First-principles data

| Crystal | Symmetry | System | Functional | Remark | Result |
|---|---|---|---|---|---|
| damiaoite (In2Pt) | - | - | PBE | - | density of states within about 0.2 eV of the Fermi energy 0.401 states/eV per atom; average Fermi velocity 11.03 10⁵ m/s |
| SnSi3 | P3m1 | on the lattice of GeSi3 | r2SCAN | - | density of states within about 0.2 eV of the Fermi energy 0.073 states/eV per atom |
| W2O3Se3 | Cmm2 | on the lattice of W2O3S3 | PBEsol | - | density of states within about 0.2 eV of the Fermi energy 0.055 states/eV per atom |
| tetragonal Mg2PdZn | No. 123 | -0.5% uniaxial strain along [001] | PBEsol | - | density of states within about 0.2 eV of the Fermi energy 0.295 states/eV per atom |
| tetragonal Bi2Mn2O3Se2 | No. 139 | +2% uniaxial strain along [100] | LDA | not the ground state | density of states within about 0.2 eV of the Fermi energy 0.418 states/eV per atom; spin polarization near the Fermi level -4.73 %; largest local spin magnetic moment μ_spin 3.677 μ_B |
| monoclinic Ge2Ni3PtSi2 | No. 6 | +1% uniaxial strain along [001] | PBE | - | density of states within about 0.2 eV of the Fermi energy 0.311 states/eV per atom |
| cubic AgNbRu2 | No. 225 | - | PBEsol | - | density of states within about 0.2 eV of the Fermi energy 1.307 states/eV per atom; average Fermi velocity 3.126 10⁵ m/s |
| trigonal Ge2O5SiZn | No. 156 | - | r2SCAN+rVV10 | - | density of states within about 0.2 eV of the Fermi energy 0.120 states/eV per atom |
| VAl2Ge | P4/mmm | - | LDA | - | density of states within about 0.2 eV of the Fermi energy 0.774 states/eV per atom; average Fermi velocity 3.264 10⁵ m/s; spin polarization near the Fermi level 16.00 %; largest local spin magnetic moment μ_spin 0.863 μ_B |
| Co5Ge2Si3 | C2/m | - | WC | - | density of states within about 0.2 eV of the Fermi energy 0.556 states/eV per atom; spin polarization near the Fermi level -1.25 %; largest local spin magnetic moment μ_spin 0.548 μ_B |
| LiRhPdBi | F-43m | - | PBE | - | density of states within about 0.2 eV of the Fermi energy 0.787 states/eV per atom; average Fermi velocity 3.812 10⁵ m/s |
| monoclinic HfNiSi4Ti2 | No. 6 | - | PBE | doubtful: the average over energy may be far from the value at the Fermi level itself, and can even change the other way | density of states within about 0.2 eV of the Fermi energy 0.586 states/eV per atom |